Simulation summary

Within WC, BaSrCaRuO6 in F-43m (remark: not the ground state; doubtful: the cell and its end members may not have kept one structure) is found to have an excess enthalpy over a mechanical mixture of Fm-3m Ba2CaRuO6 and Fm-3m Sr2CaRuO6 of 2.894 meV/atom.